{"formula": "LiBeAs", "sg": "P4/nmm", "xc": "r²SCAN, harmonic", "ω_upper/ω_lower of the lowest phonon gap (r2SCAN, 1 if none)": 1, "maximum phonon frequency (r2SCAN) [cm-1]": 571, "min ω_opt(Γ) (r2SCAN, < 0 if imaginary) [cm-1]": 123}